Calculated properties

- Si: the Si(001) surface with 1 N and 3 H added, structure 36ee19: r2SCAN meta-GGA relative energy (starting structure = 0) -2.71 eV